With DFT-PBEsol, we obtain for a freestanding sheet of Cd1 Se1 (remark: without LO-TO splitting) a highest optical phonon frequency at Γ of 160 cm⁻¹.

With rev-vdW-DF2, we obtain for C5 Ge3 Si6 Sn2 (space group P3m1, no. 156) an a-axis length of 3.289 angstrom, a c lattice constant of 26.34 angstrom, a density of 4.602 g/cc and a mean nearest-neighbour (NN) spacing of 2.065 angstrom.

With PET-OMAD-S (machine-learned potential), we obtain for rock-salt InN (space group Fm-3m, no. 225) a polycrystalline longitudinal sound velocity of 5.989 km/s, a vt (polycrystal) of 3.420 km/s and a ΘD (elastic) of 486.5 K. Experimentally, InN (wurtzite, P63mc) has a Debye temperature of 660 K (calorimetric, calorimetry).

With WC, we obtain for TlSe-type KInS2 (in the unit cell of TlInS2) a hole conductivity effective mass (directional harmonic mean) of 0.967 mₑ.

With SevenNet-l3i5 (machine-learned potential), we obtain for ordered PbZr0.5Ti0.5O3 (space group Amm2, no. 38) (remark: without LO-TO splitting) a highest optical phonon frequency at Γ of 680 cm⁻¹.

Calculations on a freestanding sheet of ordered PtS0.5Te0.5 with DFT-HSE06 (remark: doubtful) yield a vacuum work function of 4.99 eV.

With DFT-r2SCAN, we obtain for Si2 Ta1 Ti1 (space group Cmmm, no. 65) (ε_biax = -3% in the (001) plane) an electronic density of states near the Fermi level (within about 0.2 eV) of 0.464 states/eV per atom.

With PBE0@PBE, we obtain for ordered Cs0.5Rb2.5AuGe4 (space group Pmm2, no. 25) (ε_biax = -1.6% in the (001) plane) (remark: doubtful: the step to a band edge, which was taken from another method's bands, may not hold here) a calculated min. direct gap of 2.099 eV.

With MACE-MPA-0 (machine-learned potential), we obtain for Co6 Ga2 Ge1 Mn3 (space group P-3m1, no. 164) (-1.5% uniaxial strain parallel to [11-20]) a strain energy Es of 1.953 meV per atom and a uniaxial stress (tension positive) of -3.465 GPa.

With DFT (LDA), we obtain for Be2 N2 Zn1 (space group P-3m1, no. 164) an ε∞ (isotropic average) of 5.997, a directionally averaged long-wavelength refractive index of 2.449 and a birefringence (ne − no) of 0.246.

With PBE+D3(BJ), we obtain for SiCO4 (space group Cmmm) (at 10 GPa) a calculated band gap of 2.02 eV.

Calculations on Co1 O1 S1 Sr1 (space group Pmmm, no. 47) (P = 2 GPa) with DFT-PBE yield an a-axis length of 3.887 angstrom, a lattice parameter b of 4.099 angstrom, a c lattice constant of 4.493 angstrom, a density of 4.515 g/cc, a mean nearest-neighbour (NN) spacing of 2.239 angstrom and a shortest bond length from S to its first coordination sphere of 2.247 angstrom.

With DFT-HSE06, we obtain for ordered CdGe0.5Si0.5O3 (space group R3, no. 146) (+0.8% uniaxial strain parallel to [0001]) a calculated min. direct gap of 3.843 eV.

Calculations on hexagonal CsMgCl3 (space group P63/mmc) (+0.5% biaxial strain in the (0001) plane) with PET-OMat-S+D3(BJ) (machine-learned potential) yield a strain energy Es of 0.170 meV per atom and an avg. in-plane stress (+ = tension) of 0.190 GPa.

With DFT (LDA), we obtain for TiVO4 (space group I-4m2) (-3% biaxial strain in the (110) plane, other dimensions held) a net magnetization of 0.14 μB per atom.

With DFT-PBE, we obtain for Cl4 Cs3 La3 Si2 (space group Cc, no. 9) a hole conductivity effective mass (directional harmonic mean) of 2.195 mₑ, a VRH shear modulus G of 7.21 GPa and a VRH-averaged elastic modulus E of 19.04 GPa.